Crystal; Symmetry; System; measured; Functional; Remark; Result
ordered Sn0.25Ge0.5Si0.25; I-42d, tetragonal; -; -; DFT (r2SCAN); -; "ρ 4.92 g/cm3; energy above the lowest-energy combination of other phases 38 meV per atom; cohesive energy Ec 3.88 eV/atom"
Bi4GeTe7; P-3m1, trigonal; -; -; r2SCAN+rVV10, harmonic; -; "minimum optical phonon frequency at q = 0 (r2SCAN, imaginary given as negative) 11 cm⁻¹; max. phonon frequency at q = 0 (r2SCAN, without NAC) 152 cm⁻¹; lowest cell-doubling phonon frequency (r2SCAN, negative if imaginary) 8 cm⁻¹; frequency of the most unstable phonon mode from r2SCAN (negative, or 0 if all modes are stable) 0 cm⁻¹; max. phonon freq. (r2SCAN) 153 cm⁻¹; r²SCAN mean phonon frequency 83 cm⁻¹"
Al7Au4Sc3; C2/m, monoclinic; -; -; DFT (r2SCAN); -; E_form -0.7 eV/atom
Sn3Cu3Zr3H2; P-62m, hexagonal; -; -; DFT (r2SCAN); -; "width of the photon-energy interval showing hyperbolic behaviour 0.00 eV; chroma C* 2; lightness in CIE L*a*b* colour space 76; redness (a*) -2; yellowness (b*) 0.0; lowest of the three principal plasma energies 2.85 eV"
VNbGeC; P63mc, hexagonal; -; -; DFT (r2SCAN); -; magnetic moment 0.0 μ_B/atom
Ba3Ti3O12B2; P-62m, hexagonal; -; -; DD-RSH-CAM with spin-orbit coupling; -; calculated energy gap 5.1 eV
BaCaMgP2; Cmc21; pair: Ba Ca; -; PET-MAD, in a cluster expansion on structures that the potential relaxed and DFT didn't; from a poor fit; proportion of antisites at 1000 K predicted by a cluster expansion of machine learning interatomic potential energies 0.8 %
InAuSe2; I-42m, tetragonal; -; -; DFT (r2SCAN); -; E_form -0.5 eV/atom
In5GeSb3Te; P1; (2-10) surface; -; r2SCAN+rVV10; -; surface energy γ 0.6 J/m^2
magnesium metaborate; C2/c, monoclinic; -; -; r2SCAN+rVV10; -; E_form -2.8 eV/atom
ZnNiY2Si2; Pmm2, orthorhombic; -; -; DFT (r2SCAN); -; B0 101 GPa
Sn2TeS2; Ama2, orthorhombic; -; -; r2SCAN+rVV10; -; V/N 28 A^3/atom
Co2Nb3Si; Fd-3m, cubic; -; -; DFT (r2SCAN); -; "shear elastic modulus 61 GPa; Young's modulus 166 GPa"
Ag2ZnSnS4; I-4; -; -; hybrid DFT (HSE06); -; calculated energy gap 1.6 eV
Ir2YB2C(114); I4/mmm, tetragonal; -; -; DFT (r2SCAN); -; surface energy γ 1.9 J/m^2
GaFeBi2O6; P1, triclinic; temperature: 300; -; Boltzmann equation in the hybrid HSE06; -; "mean ratio of phonon linewidth to phonon frequency at room temperature from the Boltzmann equation with HSE06 force constants 5.24 %; coherence fraction κC/κL at room temperature (HSE06, BTE) 19.78 %"
Ag2GaAlO4; P-3m1; -; -; TASK; -; calculated energy gap 2.1 eV
Hg2ZnS3; Cc; temperature: 300; -; DFT (r2SCAN); -; "r2SCAN Boltzmann-transport lattice thermal conductivity κl along the best-conducting direction at room temperature 0.76 W/mK; direction-averaged phonon thermal conductivity of the isotopically pure crystal at room temperature from the Boltzmann transport equation with r2SCAN 0.59 W/mK; 4-phonon to total scattering rate ratio for heat-carrying modes (phonon BTE, r2SCAN, 300 K) 30.2 %; Λ at κ_cum/κL = 0.5 (r2SCAN phonon BTE, 300 K) 7.2 nm; lattice thermal conductivity κa at room temperature from r2SCAN BTE calculations 0.52 W/mK; phonon thermal conductivity along b at room temperature from r²SCAN Boltzmann transport calculations 0.47 W/mK"
LaGaTe2; P21/m; -; -; HSEsol; -; E_form -1.3 eV/atom
HgCu2SiSe4; I-42m, tetragonal; -; -; Boltzmann equation in r2SCAN+rVV10; -; "Wigner coherence term as a fraction of the total lattice thermal conductivity at room temperature (r2SCAN, Boltzmann transport) 8.26 %; ratio of κL in the most conductive direction to that in the least conductive at room temperature (Boltzmann transport, r²SCAN) 1.39; minimum principal component of κph(300 K) from the BTE at the r²SCAN level 1.04 W/mK; mean ratio of phonon line width to phonon frequency at room temperature (DFT-BTE, r2SCAN) 3.80 %; isotropic average of the lattice thermal conductivity tensor at room temperature (Boltzmann transport, r2SCAN meta-GGA) 1.31 W/mK"
D8m Cr5Si3; -; -; density = 5.84 g/cm³ (tetragonal); DFT (r2SCAN); -; "ρ 5.86 g/cm3; energy above the lowest-energy combination of other phases 26 meV per atom; cohesive energy Ec 4.12 eV/atom; DOS at the Fermi level 0.53 per eV per atom"
yttrium calcium oxoborate(20-1); Cm, monoclinic; -; -; r2SCAN+rVV10; -; surface energy γ 0.9 J/m^2
InCu2BS4; I-4, tetragonal; -; -; hybrid DFT (HSE06); -; "calculated smallest valence-to-conduction band separation at the same k-point 2.44 eV; calculated fundamental gap including spin–orbit effects 2.44 eV"
V3Li4OF11; P1, triclinic; -; -; r2SCAN+U; the magnetic order is undecided; magnetic moment 0.3 μ_B/atom
Ga3Pd2Ce; P6/mmm, hexagonal; -; -; DFT (r2SCAN); -; E_form -0.8 eV/atom
Ag5B3; I4/mcm, tetragonal; -; -; DFT (r2SCAN); -; V/N 13 A^3/atom
Sm3GaO6; Cmc21; -; -; r2SCAN, static, by perturbation theory; -; "largest zero-frequency second-harmonic coefficient d for co-polarized fields 2.18 pm/V; static Kurtz–Perry effective NLO coefficient dKP 1.29 pm/V"
SnIrCa; Pnma, orthorhombic; -; -; DFT (r2SCAN); -; "shear elastic modulus 32 GPa; Young's modulus 87 GPa"
NiSeO4; Cmcm; -; -; r2SCAN+U; -; magnetic moment 0.0 μ_B/atom
Tl3P11; Cm, monoclinic; -; -; DFT (r2SCAN); -; "ρ 4.48 g/cm3; energy above the lowest-energy combination of other phases 76 meV per atom; cohesive energy Ec 3.10 eV/atom"
NdScO3; Pnma; -; -; DFT (r2SCAN); -; E_form -3.8 eV/atom
Bi8Cs2Se13; P21/m, monoclinic; -; -; r2SCAN+rVV10; -; "shear elastic modulus 18 GPa; Young's modulus 45 GPa"